DFT results

We ran LAK on r2SCAN geometries on a Zn atom (bonded to 4 O; 3.90 Å from the defect) at an O vacancy (charge 0; the missing O was bonded to 1 Ga and 2 Zn; nearest metals Zn at 1.6 Å, Zn at 1.6 Å, Ga at 1.6 Å, Zn at 3.2 Å and Zn at 3.4 Å) in a-GaZnO (Ga:Zn = 1:5) (remark: such values missed their lab check; a learned potential made the glass) and found that its electric quadrupole interaction constant C_Q(⁶⁷Zn) is 27.5 MHz.
When a Zn atom (bonded to 6 O at 2.00 to 2.27 Å) in a-GaZnO (Ga:Zn = 1:1) (defect-free, melt-quenched sample 4) is calculated with r2SCAN with semicore states (remark: such values missed their lab check; a learned potential made the glass), the electric quadrupole interaction constant C_Q(⁶⁷Zn) is 15.9 MHz.